DFT results

| compound | case | functional | minimum interatomic separation between Ga and Cl [Å] | internuclear separation R(Ga–N) [Å] |
|---|---|---|---|---|
| gaseous GaCl3(NCMe)⁻ | doublet, in loosely held pieces, anion of: (acetonitrile)trichlorogallium | ωB97X-D3(BJ) | 2.252 | 6.517 |
| gaseous GaCl3(NMe3)⁺ | doublet, in loosely held pieces, cation of: trichloro(trimethylamine)gallium | ωB97X-D3(BJ) | 2.079 | 4.473 |